Calculated properties

Crystal & Case & Theory & Remark & Result \\
\hline
gaseous MgCp(tBu) & name: (tert-butyl)(cyclopentadienyl)magnesium & ωB97X-D3(BJ) & - & min. Mg-C distance (centre to ligand) 2.101 Å; maximum Mg–C distance (central atom to ligand) 2.321 Å; θ(C-Mg-Cp) 180 degrees \\
gaseous MgCp(SiMe3)⁻ & doublet, anion of: (cyclopentadienyl)(trimethylsilyl)magnesium & ωB97X-D3(BJ) & the ion is at best metastable & min. Mg-C distance (centre to ligand) 2.438 Å; maximum Mg–C distance (central atom to ligand) 2.533 Å; distance between Mg and Si 2.623 Å; Cp–Mg–Si bond angle 116 degrees \\